Q: What does DFT (r2SCAN) give for LiSn2F9 (P-3c1)?
A: The net magnetic moment is 0.0 μB/atom.

Q: What does DFT (r2SCAN) give for Na3AgY4CdF18 (P3)?
A: The net magnetic moment is 0.0 μB/atom.

Task: estimate the DFT (r2SCAN) result for Hf2Hg3N (P-3m1, no. 164).
Answer: net magnetic moment 0.0 μB/atom

Task: estimate the DFT (r2SCAN) result for CaPtSn2 (Immm, no. 71).
Answer: net magnetic moment 0.0 μB/atom

Q: What does HSE06+D3 give for InPSe2S2 (C2, no. 5)?
A: The net magnetic moment is 0.0 μB/atom.

Q: What does DFT (r2SCAN) give for Pr3Sm2Ge3 (P4/m, no. 83) (remark: 4f moments left out)?
A: The net magnetic moment is 0.3 μB/atom.

Q: What does DFT (r2SCAN) give for NiPt3Si4 (Pmn21)?
A: The net magnetic moment is 0.0 μB/atom.

Task: estimate the r²SCAN+rVV10 result for SnSi9 (P-1).
Answer: net magnetic moment 0.0 μB/atom

Task: estimate the r²SCAN+rVV10 result for Cu6Al5IrTe12 (I-4, no. 82).
Answer: net magnetic moment 0.0 μB/atom

Q: What does DFT (r2SCAN) give for TmHfN2 (P6_3/mmc, no. 194) (remark: 4f moments left out; the magnetic order is undecided)?
A: The net magnetic moment is 0.1 μB/atom.

Task: estimate the DFT (r2SCAN) result for BaCu2Si (Pmmn, no. 59).
Answer: net magnetic moment 0.0 μB/atom

Task: estimate the DFT (r2SCAN) result for Zr3Nb8C7 (P-3m1, no. 164).
Answer: net magnetic moment 0.0 μB/atom

Task: estimate the hybrid DFT (HSE06) result for La4Al6O15 (C2/c, no. 15).
Answer: net magnetic moment 0.0 μB/atom

Task: estimate the DFT (r2SCAN) result for La7Ni16 (I-42m, no. 121).
Answer: net magnetic moment 0.0 μB/atom

Task: estimate the DFT (r2SCAN) result for Cu2CdGe4S10 (I-42d).
Answer: net magnetic moment 0.0 μB/atom

Task: estimate the hybrid DFT (HSE06) result for CdZn3O4 (P3m1, no. 156).
Answer: net magnetic moment 0.0 μB/atom

Q: What does DFT (r2SCAN) give for GaAl15C4O16 (Pm, no. 6)?
A: The net magnetic moment is 0.0 μB/atom.

Q: What does DFT (r2SCAN) give for Ga2Ti43O22 (P3m1, no. 156)?
A: The net magnetic moment is 0.0 μB/atom.

Task: estimate the DFT (r2SCAN) result for Mn2Ni3Ga (P6_3/mmc, no. 194).
Answer: net magnetic moment 0.0 μB/atom

Q: What does DFT (r2SCAN) give for Sc3TaFe8 (P-4m2, no. 115)?
A: The net magnetic moment is 1.2 μB/atom.

Q: What does r²SCAN+rVV10 give for CsBO2 (Pnma)?
A: The net magnetic moment is 0.0 μB/atom.

Task: estimate the DFT (r2SCAN) result for Be4ZrN4 (C2/c, no. 15).
Answer: net magnetic moment 0.0 μB/atom

Task: estimate the DFT (r2SCAN) result for Ta3W2Au4 (I4/mmm).
Answer: net magnetic moment 0.0 μB/atom

Q: What does DFT (r2SCAN) give for LiYH4 (P-42c, no. 112)?
A: The net magnetic moment is 0.0 μB/atom.